HSE06-D3(BJ)//r2SCAN+rVV10 run on (110) surface of silicon with every outermost atom terminated by a single hydrogen atom, etch step (*Si)(*SiH)2SiCl + Cl2(g) → (*SiH)2SiCl2 + *SiCl (Cl2 breaking the Si-Si back bond), A_cell = 1.25 nm² (remark: not checked against measurements) finished: energy of reaction (infinitely separated reactants to product) = -2.33 eV
r2SCAN+rVV10 run on SiMe3(NHSiMe3) adsorbed on Si0.5Ge0.5(100), with OH on each dimer's Si and H on its Ge, on alternate sides of the row, non-dissociative adsorption, θ = 0.82 nm⁻² (remark: one random arrangement of the alloy) finished: distortion energy of the surface on adsorption = 0.08 eV, E(adsorbate in adsorbed geometry) − E(relaxed free adsorbate) = 0.06 eV, interaction energy (E_int) of the distorted fragments, adsorbate and surface = -0.96 eV, change in nonlocal dispersion energy on adsorption = -0.41 eV
optB86b-vdW on r2SCAN geometries run on NiAl (nickel monoaluminide) in Pm3̄m, Sb_Ni, rich limits from the elemental reference phases or the onset of spontaneous vacancy formation, neglecting secondary compound phases (remark: not checked against measurements; may not be converged with the cell's size) finished: dissolution energy of Sb from bulk Sb (Ni-rich) = 4.04 eV, dissolution energy of Sb from bulk Sb (Al-rich) = 2.98 eV
HISS run on O interstitial in amorphous In-Ga-Zn-O (In:Ga:Zn = 2:1:1), where at net charge 0 the defect is a peroxide dumbbell, its two O ends bound to In at 2.25/2.27/2.28 Å and 2.15/2.59 Å respectively (remark: a learned potential made the glass; not checked against measurements, and a related check on crystals missed; a single hole may be bound too weakly; one site in one model; a lower form of another sort isn't counted) finished: effective U of the defect = -0.07 eV
vdW-DF2 run on pyridine adsorbed on Pt(111), with a quarter layer of O in fcc hollows (2×2), non-dissociative adsorption, θ = 0.94 nm⁻² (remark: at best metastable, as a reacted form is lower in r2SCAN+rVV10) finished: shortest bond from adsorbate N to surface Pt = 2.24 angstrom
DFT (r2SCAN) run on In-Zn-O in the amorphous phase (In:Zn at. ratio 2:1), O atom (bonded to 3 In and 1 Zn; 2.82 Å from the defect) at interstitial H (charge -1; as H on metal; nearest metals In at 1.8 Å, In at 1.9 Å, In at 3.0 Å, In at 3.4 Å and Zn at 3.7 Å) (remark: not checked against measurements; a learned potential made the glass; usually not the lowest form at this charge; includes a lasting rearrangement of the glass; without the cell's charged background, about 0.2 eV higher per unit of positive charge; with the core hole its sign may differ) finished: ΔE_B(O 1s, initial state) with respect to the pristine-film O average = 0.68 eV, change in the atom's initial-state O 1s binding energy on introducing the defect = 0.19 eV
LDA + Kubo-Greenwood on PBEsol geometries run on Mo in Im-3m, randomly placed Ru atoms on Mo sites, 12.0 per 100 lattice sites, atoms at rest, averaged over directions finished: electrical resistivity in the T → 0 limit = 24.6 μΩ-cm, residual resistivity per unit defect concentration = 2.1 μΩ cm per % of sites
DD-r2SCAN run on bixbyite scandium oxide, V_O-Mg_Sc, lowest-energy configuration for each charge state (remark: its two charges lie on unlike sites or axes; not checked against measurements) finished: ε(+/0) − E_v = 4.39 eV, pressure coefficient of the energy separation from the VBM up to the (+1/0) level = -7 meV/GPa, pressure derivative of the (+1/0) level depth below the conduction-band minimum = 15 meV/GPa